{"formula": "subsurface H interstitial at the Si-terminated C54 TiSi₂(111) surface", "case": "axes a < b < c, 1.5 H atoms/nm², most stable site 2.15 to 4.3 Å deep", "xc": "rev-vdW-DF2", "remark": "the clean surface is partly reconstructed", "lowest of the three H normal-mode frequencies in a rigid host [1/cm]": 750, "intermediate frequency among the three frozen-host vibrational modes of the hydrogen atom [1/cm]": 943, "highest of three vibrational eigenfrequencies with only the H atom free to move [1/cm]": 1367}